DFT results

intermetallic Co₉AlGa₂ (Immm) by GGA-PBEsol -> formation energy -0.14 eV per atom
Pb₃SnSeTe₃ (P4/mmm), biaxially strained by +2% in the (001) plane by GAM -> strain-induced change in total energy 6.842 meV atom⁻¹, average in-plane normal stress (+ tensile, − compressive) 1.510 GPa
MgCN2 (P63/mmc) by HLE17 -> computed band gap 4.24 eV
thallium magnesium indium chloride TlMgInCl₆ (P312) by GGA-PBEsol (remark: without LO-TO splitting) -> highest optical phonon frequency at Γ 287 cm⁻¹